chalcopyrite zinc germanium diphosphide, Nb$_{Zn}$ defect, 1 in every 8 substituted
functional: DFT (PBEsol)
remark: doubtful
energy of substitution: 1.63 eV

AuV$_5$ (Cmmm), neutral Va$_{Au}$ defect, 24-atom supercell
functional: DFT (PBEsol)
electronic density of states near the Fermi level (within about 0.4 eV): 1.136 states/eV per atom

(100) Ni$_3$W surface (I4/mmm), slab thickness = 5.3 Å
functional: mBEEF
remark: doubtful: it includes the strain energy of another functional's geometry
specific surface energy: 2.91 J m-2

(001) BNZr$_2$ surface (Cmcm), slab thickness = 9.5 Å
functional: DFT (PBEsol)
workfunction: 3.26 eV